Calculated properties

At the HSE06 level, Sn-site Al (10-fold site) in Pt₂Sn₃ (P6₃/mmc) (16.7% Al) shows a DOS within ~0.4 eV of E_F of 0.242 states/eV per atom. At the r²SCAN level, the (11-20) surface of LiBa2CuP2 (P-6m2) (4.3 Å film) shows a computed band-gap energy of 0.7 eV. At the LDA level, S-site Si in Cu₃AsS₄ (P-43m) (1 in 16) (remark: doubtful: the average over energy may be far from the value at the Fermi level itself, and can even change the other way) shows a DOS within ~0.4 eV of E_F of 0.379 states/eV per atom. According to HSE06, Al-site Sb in rhombohedral perovskite BiAlO₃ (1 in 8) (remark: doubtful: it includes the strain energy of another functional's geometry) has a substitutional energy of 7.8 eV. At the r²SCAN level, Sn-site Mg in Ti₂Sn (P6₃/mmc) (1 in 12) shows a lattice constant a of 4.725 Å, a c lattice constant of 5.633 Å, an average distance from the impurity site to the 11 nearest atoms of 2.940 Å and a relative change in volume per atom of 0.051 %. According to r²SCAN, a (11-20) slab of SrMgZn (P-6m2) (4.8 Å film) (remark: doubtful) has a DOS within ~0.2 eV of E_F of 0.886 states/eV per atom. At the LDA level, HfIrGa₅ (P4/mmm) shows a DOS within ~0.4 eV of E_F of 0.365 states/eV per atom. At the r²SCAN level, Ta₃WSe₈ (Cm) shows a DOS within ~0.4 eV of E_F of 0.418 states/eV per atom.